DFT results

cubic Ti3Sb (111) surface [Pm-3m, No. 221], 7.1 Å thin film; DFT (PBEsol); surface energy 1.49 J/m²
orthorhombic In6P5As [Pmm2, No. 25], indium-site aluminum (site 4 of 4), 1 out of 12; AM05; theoretical widest gap near the Fermi level 0.726 eV; theoretical gap between filled and empty levels 0.726 eV
MgHg2Zn2Te5 [Imm2]; SevenNet-0 (machine-learned potential) (remark: without LO-TO splitting); top optical phonon 260 cm⁻¹
orthorhombic ordered Hf0.5Zr1.5N (010) surface [Amm2, No. 38], 7.6 Å thin film; DFT-LDA (remark: doubtful: it includes the strain energy of another functional's geometry); surface energy 2.52 J/m²
orthorhombic ordered Cd0.5Zn0.5Te (110) surface [Pmc21, No. 26], 7.7 Å thin film; r2SCAN meta-GGA; surface energy 0.24 J/m²
plumboselite (Pb3SeO5), sheet, 2 monolayers; HSE06 hybrid DFT; electron affinity 2.05 eV
Ca2CdO3 [Immm], (001) surface, 15.0 Å film; HSE06 hybrid DFT; ionization potential 4.07 eV
triclinic Sc4V3FeO12 [P-1, No. 2]; DFT (PBEsol) (remark: doubtful); energy of formation -2.83 eV per atom
trigonal CsPbBiCl6 (11-20) surface [P312, No. 149], 11.0 Å thin film; r2SCAN meta-GGA; electron affinity 3.62 eV
orthorhombic FeAgCuO4 [Imma, No. 74], neutral iron-on-silver antisite, 28-atom supercell; r2SCAN meta-GGA (remark: doubtful); density of states within about 0.4 eV of the Fermi level 0.259 states/eV per atom; spin polarisation near the Fermi level -72.62 %; net spin moment of the cell 11 μB; largest spin moment on one atom 3.758 μB
Mg2Cd4S5Se [Cm], Mn substituting for Cd (site 2 of 4), 1 in 12; BEEF-vdW; net spin moment of the cell 5.001 μB; largest spin moment on one atom 4.302 μB
orthorhombic MgLaNO [Pmc21, No. 26]; HSE06 hybrid DFT; lattice constant a 3.974 Å; lattice constant b 6.061 Å; lattice constant c 5.434 Å